CoPO₄ [#33]; r2SCAN+U; site-averaged Co spin moment (incl. induced contributions) 4 μB
V11FeB8 [P2/m]; r²SCAN; mean atomic volume 10 Å^3/atom
As₈Se₉ [#166]; HSE; theoretical electronic band gap 0.1 eV
Y₃Mn₂Ni₇ [#166]; r²SCAN; resistivity–mean free path product along the worst axis 28.1 ×10⁻¹⁶ Ω m²
Hf₂V₃Ni [#166]; r²SCAN; magnitude of the V quadrupole coupling constant 2.83 MHz; highest ν_NQR(V) 0.603 MHz; Ni-site V_zz -1.72 ×10²¹ V/m²; asymmetry parameter of the electric field gradient at Ni 0.00; magnitude of the Ni quadrupole coupling constant 6.73 MHz; highest ν_NQR(Ni) 3.37 MHz
K₂Na₄Fe₂O₅ [#136]; r2SCAN+U; maximum integrated spin magnetization within an atomic sphere 3.18 μB; energy difference E_non-AM − E_AM between the most stable non-altermagnetic and altermagnetic orders -84 meV per magnetic atom
SrLaAgS₃ [#12]; r2SCAN + spin-orbit coupling; spin splitting of the valence band 0.00 meV; α (VB spin splitting) 0.00 eV Å; spin splitting of the conduction band 0.00 meV; linear spin-splitting coefficient of the conduction band 0.00 eV Å
LaCeCuS₄ [#11]; r²SCAN; saturation magnetic polarisation J_s 0.064 T; Fermi-level spin polarization 72 %
AgMg(SO4)2 [C2/m]; r²SCAN; site-averaged Ag spin moment (incl. induced contributions) 1 μB
SrPa₂S₆ [#162]; r2SCAN+rVV10 shifted to the HSE06 gap; n(E ⊥ c) at 589 nm 2.68; c-axis refractive index at 589 nm 2.40
BiCuO2 [Immm]; r²SCAN; band-gap shift per unit pressure -21.1 meV/GPa; theoretical band gap volume deformation potential 1.56 eV; theoretical rate of change of the minimum vertical gap with the natural logarithm of volume 1.53 eV; bulk modulus −V(∂P/∂V) 73.8 GPa
AuInO2 [R-3m]; r2SCAN + spin-orbit coupling; spin splitting of the valence band 0.00 meV; α (VB spin splitting) 0.00 eV Å; spin splitting of the conduction band 0.00 meV; linear spin-splitting coefficient of the conduction band 0.00 eV Å